We ran vdW-DF3-opt2 on the (001) surface of TiSe2 (Fd-3m) (5.0 Å film) and found that its surface formation energy is 0.52 J m⁻².
We ran DFT (r2SCAN) on a (101) slab of MgSc$_3$Ni$_2$ (P4/mmm, No. 123) (thickness t = 9.1 Å) and found that its surface formation energy is 1.65 J m⁻².
When a (10$\bar{1}$1) slab of Mg$_4$YCu$_2$ (R$\bar{3}$m, No. 166) (thickness t = 12.2 Å) is calculated with hybrid DFT (HSE06) (remark: doubtful: it includes the strain energy of another functional's geometry), the surface formation energy is 0.98 J m⁻².
We ran HISS on a (11$\bar{2}$0) slab of LaRu (P6$_3$/mmc, No. 194) (thickness t = 9.7 Å) (remark: doubtful: it includes the strain energy of another functional's geometry) and found that its surface formation energy is 1.17 J m⁻².
We ran DFT (r2SCAN) on the (11-20) surface of RhCoPt2 (R-3m) (5.4 Å film) (remark: doubtful) and found that its surface formation energy is 2.14 J m⁻².
We ran DFT-PBEsol on a (100) slab of SnGe$_7$C$_2$ (I$\bar{4}$m2, No. 119) (thickness t = 5.6 Å) (remark: doubtful: the cells may differ in a second way, such as a distortion that only some of them made, so their differences needn't come from the stated change) and found that its surface formation energy is 0.80 J m⁻².
When a (11$\bar{2}$0) slab of SrMg$_2$Rh (R3m, No. 160) (thickness t = 11.5 Å) is calculated with DFT (r2SCAN), the surface formation energy is 0.79 J m⁻².
When a (110) slab of Ti$_4$InGa (C2/m, No. 12) (thickness t = 11.4 Å) is calculated with DFT (r2SCAN), the surface formation energy is 1.94 J m⁻².
When a (001) slab of TaNb$_3$O$_8$ (Immm, No. 71) (thickness t = 10.5 Å) is calculated with DFT (r2SCAN), the surface formation energy is 1.12 J m⁻².
We ran WC on a (100) slab of SrPd$_4$In$_6$ (I$\bar{4}$2m, No. 121) (thickness t = 10.5 Å) (remark: doubtful: it includes the strain energy of another functional's geometry) and found that its surface formation energy is 1.26 J m⁻².
We ran hybrid DFT (HSE06) on the (010) surface of Ba2CN2Br2 (C2/m) (11.5 Å film) and found that its surface formation energy is 0.31 J m⁻².
When a (001) slab of CrAsSe (P2$_1$3, No. 198) (thickness t = 9.0 Å) is calculated with MACE-MPA-0 (machine-learned potential), the surface formation energy is 0.60 J m⁻².